{"compound": "(2×1)-reconstructed Si0.5Ge0.5(100) surface with one H bonded to each dimer atom and 0.8 HF per nm² added afterward", "system": "recoil ejection of F from the surface, kick along the outward normal to the F atom, which has 1 F-Si bond to the surface and lies 0.76 Å below the highest atom, 1.22 nm² cell at 0 K", "method": "r2SCAN molecular dynamics", "remark": "not checked against measurements", "estimated residual outward kinetic energy of F after escape, for a recoil energy of 8.212 eV [eV]": 0.14, "estimated residual outward kinetic energy of F after escape, for a recoil energy of 8.664 eV [eV]": 0.74}
{"compound": "H-capped Si(111) (one H per first-layer Si) functionalized with 2.6 F per nm² by displacement of H", "system": "recoil ejection of F from the surface, kick along the outward normal to the F atom, which has 1 F-Si bond to the surface and is outermost, 1.15 nm² cell at 0 K", "method": "r2SCAN molecular dynamics", "remark": "not checked against measurements", "estimated residual outward kinetic energy of F after escape, for a recoil energy of 6.659 eV [eV]": 0.17, "estimated residual outward kinetic energy of F after escape, for a recoil energy of 8.433 eV [eV]": 2.19}